Calculated properties

Compound & Case & Functional & Remark & Transition level above valence band of amorphous In2O3 (+4/+3) [eV] \\
\hline
O vacancy with 2 N in place of 2 O beside it near the interface of amorphous HfO$_{2}$ on amorphous In$_{2}$O$_{3}$ & distance from interface 1 into the amorphous HfO$_{2}$: 2.0 Å & HISS & one site in one model; a nearby site is lower; a lower state of another sort isn't counted; includes a wider rearrangement of the stack; an unsure charge correction; the same calculation in HSE06 missed its lab check & 1.94 \\